DFT results

PBEsol (partly with r2SCAN force constants) + T-matrix and Boltzmann transport gives the point defect $\mathrm{P_{B}}$ in zinc-blende BAs (neutral, 1e20 defects/cm³, 300 K, relaxation-time approximation) (remark: the same calculation in r2SCAN missed its lab check; rough, as its electronic state depends on the k-points; the force constants are rough) a frequency below which phonons carry 50% of the heat of 4.2 THz and a phonon mean-free-path threshold below which 50% of heat conduction occurs of 130 nm.